formula & symmetry & system & method & electron-phonon coupling λ \\
\hline
Zr$_{7}$N$_{8}$ & Fm$\bar{3}$m, cubic & spin-orbit: if heavy & linear response in r2SCAN & 0.53 \\
Ti$_{3}$Nb$_{2}$C$_{3}$N$_{2}$ & P$\bar{3}$m1, trigonal & - & linear response in r2SCAN & 0.76 \\
Ti2VC3 & Immm & - & linear response in r2SCAN & 0.54 \\
BaLa$_{2}$Sc$_{2}$Ru$_{2}$As$_{2}$O$_{5}$ & I4/mmm, tetragonal & - & linear response in r2SCAN & 0.75 \\
Ti2C & R-3m & spin-orbit: if heavy & linear response in r2SCAN & 0.40 \\
NbTcN & P4/nmm, tetragonal & spin-orbit: if heavy & linear response in r2SCAN & 0.64 \\
NbMo$_{2}$C$_{2}$ & R$\bar{3}$m, rhombohedral & spin-orbit: if heavy & linear response in r2SCAN & 0.79 \\
CaYRh$_{4}$ & F$\bar{4}$3m, cubic & spin-orbit: if heavy & linear response in r2SCAN & 0.42 \\
V$_{3}$W$_{6}$Mo$_{2}$ & C2/m, monoclinic & - & linear response in r2SCAN & 0.19 \\
NaC6 & R3m & spin-orbit: if heavy & linear response in r2SCAN & 0.99 \\
Nb$_{6}$SiSb & F4$_{1}$32, cubic & - & linear response in r2SCAN & 0.82 \\
Mo5Si2As & Fmmm & spin-orbit: if heavy & linear response in r2SCAN & 1.12 \\
Sc5Zr3N8 & R-3m & - & linear response in r2SCAN & 0.37 \\
Ti$_{4}$Nb$_{5}$Re & P4/m, tetragonal & - & linear response in r2SCAN & 1.09 \\
SiC$_{2}$ & P4$_{2}$/mmc, tetragonal & - & linear response in r2SCAN & 0.14 \\
Sc3C4 & Cmcm & spin-orbit: if heavy & linear response in r2SCAN & 0.27 \\